DFT results

Crystal & Space group & System & Method & Result \\
\hline
Sc2InGaO6 & P-6m2 & - & DFT (PBEsol) & hole effective mass (harmonic mean over directions) 1.183 m_e \\
O$_6$PbSrTi$_2$ & P4/mmm, No. 123 & (001) in-plane biaxial strain of +1.5% & PET-MAD-S 1.6 (machine-learned potential) & atomic volume 12.3 A^3/atom \\